Simulation summary

* Mo(110) under a methylated silica monolayer that faces it with 4 hydroxyl groups per Si8O12 cell, a proxy for a low-k dielectric: RPA (remark: not checked against measurements; an idealized interface; sensitive to the k-points) W_adh 0.253 J m⁻²
* Ti-terminated rock-salt TiN(111) / hcp Ru(0001) junction, bottom-up sequence, lattice matching 7:9 (surface cells), largest strain 1.2%, in-plane rotation of close-packed rows 19° per successive crystal: RPBE (remark: the same calculation in r2SCAN missed its lab check; an idealized interface) interfacial work of adhesion between the TiN underlayer and the Ru overlayer 4.44 J m⁻²